Simulation summary

crystal & system & theory & remark & change in adsorption energy from the clean surface (positive if weaker) [eV] \\
\hline
O$_2$ adsorbed on the Ir(211) surface precovered with 9.1 × 10^14 O atoms/cm² & slab cell with a surface area of 1.09 nm² & rev-vdW-DF2 & this method missed its lab check on clean surfaces; the layer rearranges into a higher form than its reference, and a lower one may exist; it may split as it lands; the layer has a lower arrangement that the search missed; the search may have missed a lower arrangement of the layer & 1.49 \\